First-principles data

Ti$_2$ZrVGe$_2$ [P$\bar{4}$m2] by DFT-HSE06 -> lowest zone-center optical phonon frequency (negative if imaginary) 115.1 cm-1
SiGe [Imm2], at 1 GPa by WC -> theoretical bandgap energy 0.00 eV [lab value: Si0.5Ge0.5 (alloy, amorphous): optical gap = 1.45 eV (film, hydrogenated a-Si,Ge:H, about 50 at.% Ge, glow discharge, Tauc plot)]
HfAlC$_2$ [P4/mmm] by DFT-r2SCAN (remark: without LO-TO splitting) -> top zone-centre optical mode 665 cm-1
chalcopyrite ZnSnP2 [I-42d], +0.8% uniaxial strain along [001] by DFT-r2SCAN -> ΔE vs. the undeformed cell 0.364 meV per atom, uniaxial stress (+ tensile, − compressive) 0.646 GPa
TiSnPtSe$_6$ [P3m1] by r2SCAN+rVV10 -> formation energy per atom -0.71 eV atom⁻¹
YTeBr [Pmmn], +2% biaxial strain in the (001) plane by DFT (LDA) (remark: without LO-TO splitting) -> top zone-centre optical mode 195 cm-1
HfMoSi$_4$C$_6$ [Pmm2] by DFT-HSE06 -> DOS near E$_F$ (about ±0.4 eV) 0.124 states/eV per atom
ScInN$_2$ [Pmmn] by DD-RSH-CAM -> theoretical smallest valence-to-conduction band gap at the same k-point 3.042 eV
Cd$_6$HgS$_6$Se [R3m] by Stillinger-Weber (force field) -> atomic volume 25.3 A^3/atom
Cd$_2$Hg$_2$ZnS$_5$ [R3m], -0.75% (0001) biaxial strain by DFT-HSE06 -> lowest zone-center optical phonon frequency (negative if imaginary) 23.73 cm-1
SnSb$_2$O$_6$ [C2/c] by mBEEF -> atomic volume 12.9 A^3/atom
CsLiTe [P4/nmm] by PET-OMAD-S (machine-learned potential) -> bulk elastic modulus 16 GPa